Computed values

With DFT-r2SCAN, we obtain for Cu5Ir [Cmmm] a theoretical band-gap energy of 0.00 eV.

With DFT-r2SCAN, we obtain for Au2In4Sn [No. 107] (-2.4% uniaxial strain along [001]) a theoretical band-gap energy of 0.00 eV.

Calculations on MgIn2 [No. 139] (+4.5% uniaxial strain along [110]) with MACE-MPA-0 (machine-learned potential) yield a lowest zone-centre optic mode frequency (negative when imaginary) of 35.45 cm-1.

With DFT-HSE06, we obtain for Lu2SSe2 [No. 12] (Immm order) a volume per atom of 26.3 A^3/atom.

With r²SCAN+D3(BJ), we obtain for C10H8Cl2AuI2N2 [P-1] a mass density of 3.266 g cm⁻³, an average nearest-neighbor distance ⟨d_NN⟩ of 1.365 Å, a unit-cell edge length a of 4.074 Å, a lattice parameter b of 8.431 Å, a lattice constant c of 10.23 Å and an average nearest-neighbor distance at the 2-coordinate Au site of 2.090 Å.

Calculations on ScRhSnAl4 [No. 123] with PBEsol+DMFT yield a maximum long-time d-shell magnetic moment in the paramagnetic phase of 0.015 μ_B, a largest instantaneous d-shell magnetic moment of 1.093 μ_B and a quasiparticle mass renormalization of 1.009.

With DFT-PBEsol, we obtain for Pt4AsN7 [No. 146] a hole eff. mass (directional harmonic avg.) of 0.863 m0.

With MS-B86bl, we obtain for Co2Ga2S5 [No. 194] a net magnetization of 0.22 μB per atom.

Calculations on Hf4CoSe8 [No. 12] with DFT-r2SCAN yield a net magnetization of 0.15 μB per atom.

With rev-vdW-DF2, we obtain for Al3B5N8 [No. 187] (at 4 GPa) a volume per atom of 10.1 A^3/atom.

With DFT-r2SCAN, we obtain for Na5HF4 [No. 12] a volume per atom of 12.2 A^3/atom.

With mBEEF, we obtain for RuCo3Ni4Ge4 [No. 156] a net magnetization of 0.31 μB per atom.